Computed values

According to LDA, Cd<sub>6</sub>S<sub>3</sub>Se<sub>2</sub>Te (space group C2/m, #12) has an electronic density of states near the Fermi level (within about 0.4 eV) of 0.245 states/eV per atom.
According to optB88-vdW, Zr<sub>4</sub>InGa (space group C2/m, #12) has a volume of 21.7 Å^3/atom.
At the evGW0@r2SCAN level, Li<sub>3</sub>PS<sub>4</sub> (space group I-42m, #121) shows a theoretical E<sub>gap</sub> of 5.07 eV.
At the r2SCAN level, BeCN<sub>2</sub> (space group I-4m2, #119) (remark: doubtful) shows a harmonic average of the effective mass of holes over crystal directions of 0.759 mₑ.
At the PBEsol level, Cs3RbBr4 (space group Cmmm) (+3% uniaxial strain along [001], other dimensions held) (remark: without LO-TO splitting) shows a highest Γ-point phonon frequency of 84 cm-1.
According to r2SCAN50, NaGdSe<sub>2</sub> (space group R-3m, #166) has a volume of 26.0 Å^3/atom.
According to evGW@r2SCAN, AuAlS<sub>2</sub> (space group Pccm, #49) has a theoretical E<sub>g</sub> (direct) of 2.734 eV.
According to rev-vdW-DF2, Al<sub>5</sub>N<sub>3</sub>As<sub>2</sub> (space group R3m, #160) has an electronic density of states near the Fermi level (within about 0.2 eV) of 0.269 states/eV per atom.